First-principles data

crystal & space group & functional & result \\
\hline
Ag2P7 & C2/m & r2SCAN meta-GGA & elastic stiffness C44 28.9 GPa; elastic stiffness C55 38.0 GPa; elastic stiffness C66 35.5 GPa; elastic stiffness C15 15.4 GPa; elastic stiffness C25 -5.6 GPa; elastic stiffness C35 16.2 GPa \\
ZnCo2Ti3 & P4/mmm & r2SCAN meta-GGA & elastic stiffness C11 238 GPa; elastic stiffness C12 96.3 GPa; elastic stiffness C13 110 GPa; elastic stiffness C33 204 GPa; elastic stiffness C44 96.8 GPa; elastic stiffness C66 87.9 GPa \\
GaMnCa2O5 & Ima2 & r2SCAN+U & elastic stiffness C11 193 GPa; elastic stiffness C12 124 GPa; elastic stiffness C13 100 GPa; elastic stiffness C22 213 GPa; elastic stiffness C23 74.5 GPa; elastic stiffness C33 222 GPa \\
VRhSi & Pnma & r2SCAN meta-GGA & elastic stiffness C11 244 GPa; elastic stiffness C12 150 GPa; elastic stiffness C13 138 GPa; elastic stiffness C22 274 GPa; elastic stiffness C23 123 GPa; elastic stiffness C33 370 GPa \\
FeTi2As & P21/m & r2SCAN meta-GGA & elastic stiffness C46 10.3 GPa \\
ScCo4Pd & F-43m & r2SCAN meta-GGA & elastic stiffness C11 243 GPa; elastic stiffness C12 129 GPa; elastic stiffness C44 77.6 GPa \\
Mn3Mo3B4 & Amm2 & r2SCAN meta-GGA & elastic stiffness C44 168 GPa; elastic stiffness C55 209 GPa; elastic stiffness C66 236 GPa \\
GaScGe2 & P4/mmm & r2SCAN meta-GGA & elastic stiffness C11 116 GPa; elastic stiffness C12 70.7 GPa; elastic stiffness C13 67.7 GPa; elastic stiffness C33 123 GPa; elastic stiffness C44 36.7 GPa; elastic stiffness C66 33.4 GPa \\
In10ZnAgS16 & P-4m2 & r2SCAN meta-GGA & elastic stiffness C11 103 GPa; elastic stiffness C12 41.3 GPa; elastic stiffness C13 61.4 GPa; elastic stiffness C33 85.1 GPa; elastic stiffness C44 30.6 GPa; elastic stiffness C66 11.3 GPa \\
MnNa2Cl4 & Pbam & r2SCAN+U & elastic stiffness C44 17.4 GPa; elastic stiffness C55 10.8 GPa; elastic stiffness C66 14.2 GPa \\
ZrHf3Sr4O12 & P-1 & r2SCAN meta-GGA & elastic stiffness C44 98.0 GPa; elastic stiffness C55 92.4 GPa; elastic stiffness C66 99.2 GPa; elastic stiffness C14 0.1 GPa; elastic stiffness C15 -0.2 GPa; elastic stiffness C16 0.0 GPa \\
CaBa14Na17N6 & P-1 & r2SCAN meta-GGA & elastic stiffness C45 0.1 GPa; elastic stiffness C46 0.1 GPa; elastic stiffness C56 0.3 GPa \\
PrPd2Ga & Pnma & r2SCAN meta-GGA & elastic stiffness C44 33.6 GPa; elastic stiffness C55 46.2 GPa; elastic stiffness C66 35.3 GPa \\
Rh7Y4As6 & Im-3m & r2SCAN meta-GGA & elastic stiffness C11 214 GPa; elastic stiffness C12 115 GPa; elastic stiffness C44 76.2 GPa \\
BeCaB2O5 & P21/c & r2SCAN meta-GGA & elastic stiffness C46 1.2 GPa \\
PdIr2V & Ama2 & r2SCAN meta-GGA & elastic stiffness C44 163 GPa; elastic stiffness C55 104 GPa; elastic stiffness C66 119 GPa \\
AlPd6Nb & P4/mmm & r2SCAN meta-GGA & elastic stiffness C11 285 GPa; elastic stiffness C12 156 GPa; elastic stiffness C13 157 GPa; elastic stiffness C33 276 GPa; elastic stiffness C44 110 GPa; elastic stiffness C66 113 GPa \\
WV & Pm-3m & r2SCAN meta-GGA & elastic stiffness C11 386 GPa; elastic stiffness C12 195 GPa; elastic stiffness C44 43.9 GPa \\
SnRb3Br6 & R-3 & r2SCAN+rVV10 & elastic stiffness C11 22.6 GPa; elastic stiffness C12 8.5 GPa; elastic stiffness C13 5.6 GPa; elastic stiffness C33 6.5 GPa; elastic stiffness C44 4.8 GPa; elastic stiffness C14 -0.9 GPa \\
CuNa2As & Cmcm & r2SCAN meta-GGA & elastic stiffness C44 39.3 GPa; elastic stiffness C55 15.9 GPa; elastic stiffness C66 9.9 GPa \\
AlAuCuTi & F-43m & r2SCAN meta-GGA & elastic stiffness C11 168 GPa; elastic stiffness C12 146 GPa; elastic stiffness C44 78.7 GPa \\
Ta2PtSe7 & C2/m & r2SCAN+rVV10 & elastic stiffness C11 35.4 GPa; elastic stiffness C12 12.7 GPa; elastic stiffness C13 25.9 GPa; elastic stiffness C22 157 GPa; elastic stiffness C23 33.6 GPa; elastic stiffness C33 90.0 GPa \\
MoPd5Ag2 & I4/mmm & r2SCAN meta-GGA & elastic stiffness C11 234 GPa; elastic stiffness C12 136 GPa; elastic stiffness C13 136 GPa; elastic stiffness C33 214 GPa; elastic stiffness C44 74.5 GPa; elastic stiffness C66 94.4 GPa \\
LaAg6In6 & Immm & r2SCAN meta-GGA & elastic stiffness C11 115 GPa; elastic stiffness C12 49.8 GPa; elastic stiffness C13 56.0 GPa; elastic stiffness C22 148 GPa; elastic stiffness C23 45.6 GPa; elastic stiffness C33 135 GPa \\